Computed values

Q: What does r²SCAN+D4 give for Th2Te5 (thorium telluride) [Cmcm, orthorhombic]?
A: The spectral bandwidth of optical hyperbolicity is 0.62 eV, the CIELAB chroma is 3, the lightness L* is 63, the a* (+ red, − green) is 2, the b* (yellowness/blueness) is -3 and the lowest plasma energy Ep over electric-field directions is 0.23 eV.

Task: estimate the r²SCAN result for Y9Sn4S10 (yttrium tin sulfide) [Cmmm, orthorhombic].
Answer: spectral bandwidth of optical hyperbolicity 0.71 eV, CIELAB chroma 14, lightness L* 62, a* (+ red, − green) 5, b* (yellowness/blueness) 13 and lowest plasma energy Ep over electric-field directions 0.75 eV

Task: estimate the r²SCAN result for MnHg2In4Sn2 intermetallic [C2/m, monoclinic].
Answer: spectral bandwidth of optical hyperbolicity 0.00 eV, CIELAB chroma 1, lightness L* 89, a* (+ red, − green) 0.00, b* (yellowness/blueness) 1 and lowest plasma energy Ep over electric-field directions 2.90 eV

Q: What does r²SCAN give for Hf4GaC2 [Cmcm]?
A: The spectral bandwidth of optical hyperbolicity is 0.00 eV, the CIELAB chroma is 1, the lightness L* is 71, the a* (+ red, − green) is 1, the b* (yellowness/blueness) is 0.0 and the lowest plasma energy Ep over electric-field directions is 2.69 eV.

Q: What does r²SCAN give for Sc18C2O6N9H [Pmmm, orthorhombic]?
A: The spectral bandwidth of optical hyperbolicity is 0.00 eV, the CIELAB chroma is 3, the lightness L* is 48, the a* (+ red, − green) is 0.00, the b* (yellowness/blueness) is -3 and the lowest plasma energy Ep over electric-field directions is 2.67 eV.

Task: estimate the r²SCAN result for La2Cd17 intermetallic [R-3m, rhombohedral].
Answer: spectral bandwidth of optical hyperbolicity 0.00 eV, CIELAB chroma 2, lightness L* 85, a* (+ red, − green) 0.00, b* (yellowness/blueness) 2 and lowest plasma energy Ep over electric-field directions 3.68 eV

Q: What does r²SCAN give for LiAl4 [Cmmm]?
A: The spectral bandwidth of optical hyperbolicity is 0.00 eV, the CIELAB chroma is 3, the lightness L* is 91, the a* (+ red, − green) is -2, the b* (yellowness/blueness) is -3 and the lowest plasma energy Ep over electric-field directions is 7.50 eV.

Task: estimate the r²SCAN result for Mg6GeAsN2 [Fm-3m, cubic].
Answer: spectral bandwidth of optical hyperbolicity 0.00 eV, CIELAB chroma 12, lightness L* 55, a* (+ red, − green) 0.00, b* (yellowness/blueness) -12 and lowest plasma energy Ep over electric-field directions 2.70 eV

Q: What does r²SCAN give for InTa2Nb6S24 [C2/m]?
A: The spectral bandwidth of optical hyperbolicity is 1.39 eV, the CIELAB chroma is 11, the lightness L* is 69, the a* (+ red, − green) is -1, the b* (yellowness/blueness) is 11 and the lowest plasma energy Ep over electric-field directions is 1.27 eV.

Q: What does r²SCAN give for CrB-type YGe [Cmcm, orthorhombic]?
A: The spectral bandwidth of optical hyperbolicity is 0.46 eV, the CIELAB chroma is 5, the lightness L* is 70, the a* (+ red, − green) is -2, the b* (yellowness/blueness) is -4 and the lowest plasma energy Ep over electric-field directions is 1.99 eV.

Task: estimate the r²SCAN result for Y3GeS2 [Immm, orthorhombic].
Answer: spectral bandwidth of optical hyperbolicity 0.00 eV, CIELAB chroma 1, lightness L* 62, a* (+ red, − green) 0.00, b* (yellowness/blueness) 1 and lowest plasma energy Ep over electric-field directions 3.94 eV

Task: estimate the r²SCAN result for AgPd2Al5O10H2 [R-3m].
Answer: spectral bandwidth of optical hyperbolicity 0.66 eV, CIELAB chroma 2, lightness L* 42, b* (yellowness/blueness) -2, lowest plasma energy Ep over electric-field directions 0.00 eV and solar absorptance αs (flat surface) 76 %

Q: What does r²SCAN give for Hf5ZrN4 (hafnium zirconium nitride) [C2/m, monoclinic]?
A: The spectral bandwidth of optical hyperbolicity is 0.00 eV, the CIELAB chroma is 3, the lightness L* is 79, the a* (+ red, − green) is 1, the b* (yellowness/blueness) is 3 and the lowest plasma energy Ep over electric-field directions is 2.70 eV.

Q: What does r²SCAN give for Ag4Bi3 intermetallic [Immm, orthorhombic]?
A: The spectral bandwidth of optical hyperbolicity is 0.00 eV, the CIELAB chroma is 3, the lightness L* is 84, the a* (+ red, − green) is 1, the b* (yellowness/blueness) is 3 and the lowest plasma energy Ep over electric-field directions is 4.52 eV.

Q: What does r²SCAN give for LiIr2Al4 intermetallic [R-3m, rhombohedral]?
A: The spectral bandwidth of optical hyperbolicity is 0.00 eV, the CIELAB chroma is 16, the lightness L* is 80, the a* (+ red, − green) is 9, the b* (yellowness/blueness) is 13 and the lowest plasma energy Ep over electric-field directions is 3.54 eV.

Task: estimate the r²SCAN result for Ru2HfGa intermetallic [Fm-3m, cubic].
Answer: spectral bandwidth of optical hyperbolicity 0.00 eV, CIELAB chroma 17, lightness L* 76, a* (+ red, − green) -10, b* (yellowness/blueness) 14 and lowest plasma energy Ep over electric-field directions 4.60 eV